Computed values

With r2SCAN+U+rVV10, we obtain for RbMoBr6 [#166] a V/N of 31.7 Å³ per atom. Calculations on CaAu3Ge [#129] with G₀W₀@r2SCAN yield an inelastic lifetime τ of 2 eV electrons in the G0W0 approximation of 8.9 fs, a G0W0 electron inelastic mean free path at 2 eV of 6.4 nm, a G0W0 electron inelastic mean free path at 5 eV of 0.9 nm, a G0W0 hole lifetime at 2 eV of 7.8 fs and a hole IMFP at 2 eV (G0W0) of 4.2 nm.